{"formula": "Pd3SnO8", "sg": "P2/m", "xc": "r2SCAN meta-GGA", "volume [Å3/atom]": 12}
{"formula": "BaTeF", "sg": "P21/c", "xc": "r2SCAN meta-GGA", "volume [Å3/atom]": 30}